Simulation summary

[MGGAC] monoclinic VHfO4 in #12: largest on-site spin moment = 1.026 μB
[r2SCAN meta-GGA] tetragonal ordered Sr0.5Ca0.5Se2 in #125: m_h* (harmonic average over directions) = 0.434 m₀, median of the energy distribution of optical transitions = 5.180 eV
[PET-MAD-S 1.6 (machine-learned potential)] rhombohedral Ga4AuSb in #166: elastic constant C11 = 73.18 GPa, elastic constant C12 = 43.04 GPa, elastic constant C13 = 54.87 GPa, elastic constant C33 = 118.5 GPa, elastic constant C44 = -5.60 GPa
[HSE06 hybrid DFT] rhombohedral VMn3Ag3Se8 in #166: magnetization M = 0.87 μ_B/atom
[r2SCAN+SOC] hexagonal palladium silicide, -3% biaxial strain in the (11-20) plane: near-Fermi-level density of states (DOS, window half-width ≈ 0.2 eV) = 0.192 states/eV per atom
[SevenNet-l3i5 (machine-learned potential)] tetragonal Al3Co4W in #139: Hill shear modulus = 37.22 GPa, modulus of elasticity (Hill average) = 105.2 GPa, elastic constant C11 = 295.3 GPa, elastic constant C12 = 123.2 GPa, elastic constant C13 = 196.0 GPa, elastic constant C33 = 201.3 GPa
[BLYP+D3(BJ)] SnGeBi4Se8, sheet, +2% biaxial strain in its plane (remark: doubtful): work function φ = 5.47 eV
[GFN1-xTB (tight binding)] ZrTi3Se12 in Cm, +0.5% uniaxial strain along [100]: volume per atom = 19.0 Å³/atom
[SCAN] cubic Pd2HfLi in #225: formation energy per atom = -0.69 eV/atom
[TM] trigonal Mo4W3Nb2 in #164 (remark: doubtful: it includes the strain energy of another functional's geometry): formation energy per atom = -0.10 eV/atom
[PBEsol+DMFT] CoAg3Au3In5 in P3m1: maximum dynamically screened moment of a d shell in the paramagnetic state = 1.922 μB, largest equal-time local magnetic moment of any d shell = 1.995 μB
[HSE06 hybrid DFT] tetragonal Mn4YBaP4 in #123, at 6 GPa: near-Fermi-level density of states (DOS, window half-width ≈ 0.2 eV) = 0.307 states/eV per atom, spin polarization near the Fermi level = -28.52 %, largest on-site spin moment = 3.913 μB
[r2SCAN meta-GGA] rhombohedral Sc2SiSe in #166: near-Fermi-level density of states (DOS, window half-width ≈ 0.2 eV) = 0.182 states/eV per atom, mean Fermi velocity ⟨v_F⟩ = 5.528 10⁵ m/s
[r2SCAN meta-GGA] tetragonal Co2CaGe2 in #139, on the lattice of CaCo2Sn2 (remark: doubtful: a control may not isolate what it is meant to, or may not be quite as described): near-Fermi-level density of states (DOS, window half-width ≈ 0.2 eV) = 0.639 states/eV per atom
[r2SCAN meta-GGA] tetragonal TlNi5P in #123: volume per atom = 12.4 Å³/atom
[evGW@r2SCAN] orthorhombic ordered Hf0.25Zr0.5Ti0.25O2 in #21: calculated energy gap = 5.90 eV